An O atom (bonded to 1 In, 1 Ga and 1 Zn at 1.89 to 2.08 Å) in amorphous mixed oxide of indium, gallium and zinc in the atomic proportions 2:3:1 (defect-free, quenched sample 2) was studied in HSE06 on r²SCAN geometries (remark: such values missed their lab check; a learned potential made the glass), where its ¹⁷O C_Q equals 5.66 MHz.

Within r²SCAN, an O atom (bonded to 2 Ga and 2 Zn; to 2 Ga and 1 Zn without the defect; 3.09 Å from the defect) at an O vacancy holding one H (charge -1; as H on metal; the missing O was bonded to 1 In and 2 Ga; nearest metals Ga at 1.5 Å, Ga at 1.7 Å, In at 2.7 Å, Zn at 3.1 Å and In at 3.5 Å) in amorphous mixed oxide of indium, gallium and zinc in the atomic proportions 1:3:2 (remark: such values missed their lab check; a learned potential made the glass; metals trap two of the electrons, and in HSE06 such forms are almost never as stable as charge +1) is found to have a ¹⁷O C_Q of 3.18 MHz and a η (EFG) of 0.86.

An O atom (bonded to 2 In and 1 Ga; 3.08 Å from the defect) at an O vacancy (charge +2; the missing O was bonded to 4 In; nearest metals In at 2.0 Å, In at 2.3 Å, In at 2.4 Å, In at 2.4 Å and Ga at 3.3 Å) in amorphous mixed oxide of indium, gallium and zinc in the atomic proportions 3:1:2 was studied in LAK on r²SCAN geometries (remark: such values missed their lab check; a learned potential made the glass; includes a lasting rearrangement of the glass), where its ¹⁷O C_Q equals 4.14 MHz.

An O atom (bonded to 3 Ga; 3.72 Å from the defect) at an O vacancy holding one H (charge -1; as H on metal; the missing O was bonded to 1 In and 2 Ga; nearest metals Ga at 1.7 Å, In at 1.8 Å, Ga at 2.3 Å, Ga at 3.2 Å and Ga at 3.3 Å) in amorphous mixed oxide of indium, gallium and zinc in the atomic proportions 1:4:1 was studied in LAK on r²SCAN geometries (remark: such values missed their lab check; a learned potential made the glass; metals trap two of the electrons, and in HSE06 such forms are almost never as stable as charge +1), where its ¹⁷O C_Q equals 6.12 MHz.